Q: What does rev-vdW-DF2 give for a sheet of 3R-MoTe2 in R3m (2 layers)?
A: The ⟨d<sub>NN</sub>⟩ is 2.730 angstrom, the vertical distance between the top and bottom atoms is 10.69 angstrom and the mean interlayer spacing ⟨d⟩ is 7.060 angstrom.

Q: What does PBEsol give for a neutral In-on-Al antisite defect (In<sub>Al</sub>) in In<sub>2</sub>AlN<sub>3</sub> in Cmc2<sub>1</sub>, orthorhombic (36-atom supercell, referenced to the pure elements)?
A: The E<sub>form</sub> is 3.34 eV.

Q: What does SevenNet-0 (machine-learned potential) give for LaSn2 in Cmmm?
A: The atomic volume is 29.4 Å3/atom.

Task: estimate the revPBE result for a Zn-for-Ga substitution (Zn<sub>Ga</sub>) (site 2 of 7) in Ga<sub>7</sub>AlN<sub>2</sub>P<sub>6</sub> in R3m, rhombohedral (4.76% Zn-doped) (remark: doubtful).
Answer: total spin magnetic moment of the cell 0.000 μB and largest local spin magnetic moment μ<sub>spin</sub> 0.000 μB

Q: What does r2SCAN+D3(BJ) give for tetragonal BaZn<sub>2</sub>As<sub>2</sub> (remark: doubtful)?
A: The DOS near E<sub>F</sub> (about ±0.2 eV) is 0.026 states/eV per atom.

Q: What does r2SCAN give for NiFe(001) in C2/m, monoclinic (12.8 Å thick) (remark: doubtful: it includes the strain energy of another functional's geometry)?
A: The γ<sub>surf</sub> is 2.46 J/m².

Q: What does HSE06 give for Cs<sub>2</sub>GeCl<sub>6</sub>(111) in Fm-3m, cubic (17.7 Å thick)?
A: The calculated minimum direct band gap is 3.634 eV.

Task: estimate the PET-OMat-S (machine-learned potential) result for TaNb2N3 in P-6m2.
Answer: ΔE<sub>f</sub> -1.17 eV atom⁻¹